First-principles data

Crystal	Symmetry	Case	Method	a-axis length [Å]	b [Å]	Lattice parameter c [Å]	ρ_calc [g/cc]	Average nearest-neighbor distance ⟨dNN⟩ [Å]	Minimum distance from Hf to its nearest neighbors [Å]
HfZrTi2O8	C222	+3% uniaxial strain along [010]	r²SCAN	5.455	10.42	5.456	5.285	1.990	2.012